crystal, space group, system, method, result
intermetallic ScNb2Zn6, P6/mmm, -, r2SCAN, log-log slope of magnetic moment versus volume -0.57; bulk modulus −V(∂P/∂V) 124 GPa
C9H9N3O2, P-1, -, r²SCAN+rVV10 shifted to the HSE06 gap, refractive index at 589 nm nearly normal to the ac plane 1.57; real part of the refractive index at 589 nm with the electric field 20° off the a axis 2.09; refractive index at 589 nm at 33° to the c axis 2.57
MnRuRhSn, F-43m, 99Ru Mössbauer spectrum, r2SCAN, Ru isomer shift relative to Ru metal -0.63 mm/s; ruthenium nuclear quadrupole coupling e²Qq 0.06 mm/s; electric field gradient Vzz at Ru 0.78 ×10²¹ V/m²; EFG asymmetry parameter η at the Ru site 0.00
strontium vanadium nitride Sr3VN3, P63/m, -, HSE06, calculated minimum direct band gap 1.63 eV; calculated Eg^SOC 1.14 eV
potassium tantalum arsenide K6TaAs4, P63mc, -, r²SCAN+rVV10, avg. Bader vol. (K) 24.0 Å^3; avg. Bader vol. (Ta) 18.3 Å^3; avg. Bader vol. (As) 49.6 Å^3
Ba2Ca(BO3)2, C2/m, -, r²SCAN with spin–orbit coupling, spin splitting of the valence band 0.00 meV; spin-splitting parameter α of the valence band 0.00 eV Å; conduction band spin-splitting energy 0.00 meV; linear spin-splitting coefficient of the conduction band 0.00 eV Å
intermetallic Ta3MnFe2, Cmmm, -, r2SCAN, D(EF) with spin-orbit interaction 0.54 per eV per atom; cohesive energy with SOC 5.91 eV per atom
NbCrSi4, C2/m, -, r2SCAN, Nb 4d electron count per atom (filled states) 4.7; occupied Nb 4d band center relative to the Fermi level -2.66 eV; Cr 3d electron count per atom (filled states) 5.5; occupied Cr 3d band center relative to the Fermi level -1.95 eV; Si 3p electron count per atom (filled states) 2.7; occupied Si 3p band center relative to the Fermi level -4.35 eV
yttrium silver oxide Y3AgO6, P-1, -, r2SCAN, elastic constant C44 67.1 GPa; elastic constant C55 83.3 GPa; elastic constant C66 52.1 GPa; elastic constant C14 4.0 GPa; elastic constant C15 -9.9 GPa; elastic constant C16 -5.4 GPa
Ba2As3O6Br, P21/m, -, r2SCAN, O 2p electron count per atom (filled states) 5.0; centroid of the occupied O 2p PDOS (E_VBM = 0) -2.94 eV; Br 4p electron count per atom (filled states) 5.7; centroid of the occupied Br 4p PDOS (E_VBM = 0) -1.55 eV
rubidium potassium mercury bromide RbKHgBr4, P21/m, -, HSE06, calculated band gap 3.42 eV
RbSbH2Cl8, P-1, -, r²SCAN+rVV10, effective hole mass 10° away from the [1−10] direction 1.7 m₀; effective hole mass 11° away from the [110] direction 4.3 m₀; hole effective mass perpendicular to the ab plane 41 m₀
ThV2O6(SeO3), Pbcm, -, r²SCAN with spin–orbit coupling, spin splitting of the valence band 0.00 meV; spin-splitting parameter α of the valence band 0.00 eV Å; conduction band spin-splitting energy 0.00 meV; linear spin-splitting coefficient of the conduction band 0.00 eV Å
intermetallic Mg4HfIn7, P-3m1, -, r2SCAN, modulus of elasticity in shear 18.9 GPa; modulus of elasticity in tension 50.9 GPa; ν 0.34; density ρ 6.40 g/cc; bulk modulus −V(∂P/∂V) 54.2 GPa; universal elastic anisotropy index 0.29
C13H14Cl2N2O2RuS, P-1, -, r²SCAN+rVV10, mean Bader charge on nitrogen atoms -0.57 e; mean Bader charge on hydrogen atoms 0.09 e; mean Bader charge on ruthenium atoms 1.44 e; mean Bader charge on carbon atoms 0.02 e; mean Bader charge on oxygen atoms -0.83 e; mean Bader charge on sulfur atoms 1.20 e
WAlGe, P3212, -, r2SCAN, reflectivity at 450 nm 46 %; reflectivity at 550 nm 44 %; reflectivity at 633 nm 46 %; reflectivity at 650 nm 46 %